First-principles data

Crystal & Symmetry & System & Theory & Remark & Result \\
\hline
Cu7Co & Fm-3m & - & HSE06 & not the ground state & lowest optical-branch frequency at the BZ center (negative for an imaginary mode) 107.4 cm^-1 \\
Ni2Cu3Al3 & P-62m & - & HSE12s & - & calculated band gap 0.00 eV \\
D1a WNi4 & - & +1.2% uniaxial strain along [110] & HSE06 & - & calculated band gap 0.00 eV \\
Cs3KRb2Au3Br3 & Cm & - & PET-MAD-S 1.6 (machine-learned potential) & without LO-TO splitting & highest optical phonon frequency at Γ 102 cm^-1 \\
KLaTi2O6 & Imm2 & - & HSE06 & - & formation energy -3.15 eV per atom \\
ZrMoS4 & Pmmn & +1.2% uniaxial strain along [100] & GFN1-xTB (tight binding) & doubtful: it relaxed to a cell whose proportions differ from the given one's by over 8% & average volume per atom 19.6 Å³/atom \\
Mg2EuAs2 & P-3m1 & -1% biaxial strain in the (0001) plane & CHGNet 0.3.0 (machine-learned potential) & - & lowest optical-branch frequency at the BZ center (negative for an imaginary mode) 71.96 cm^-1 \\
Zr2MoAu & Fm-3m & +3% biaxial strain in the (001) plane & r²SCAN & - & N(E) within ~0.2 eV of EF 0.808 states/eV per atom; ⟨vF⟩ 3.859 10⁵ m/s; strain energy Es 19.84 meV atom⁻¹; mean biaxial stress (tension positive) 5.748 GPa \\
CuIn2SbSe2 & I-4m2 & - & SOGGA & without LO-TO splitting & highest optical phonon frequency at Γ 201 cm^-1 \\
Al3BP4 & R3m & - & GGA-PBEsol & - & calculated Eg^dir 1.117 eV \\
Y2Ga2AlAs5 & R3m & - & r²SCAN & without LO-TO splitting & highest optical phonon frequency at Γ 355 cm^-1 \\
TiCuAl3 & P3m1 & - & HSE06 & without LO-TO splitting & highest optical phonon frequency at Γ 368 cm^-1 \\
Cs3RbSe2 & P-4m2 & at 0.5 GPa & HSE06 & - & calculated Eg^dir 2.699 eV \\
BaAgSi & P63/mmc & - & GGA-PBEsol & - & electrical resistivity at 300 K 34.6 micro-ohm cm \\
ScMoN3 & Cmcm & - & r²SCAN & - & lowest optical-branch frequency at the BZ center (negative for an imaginary mode) 81.25 cm^-1 \\
ordered TaAl0.5Ga0.5B & Pm & - & GGA-PBEsol & doubtful: it relaxed to a cell whose proportions differ from the given one's by over 8% & average volume per atom 12.3 Å³/atom \\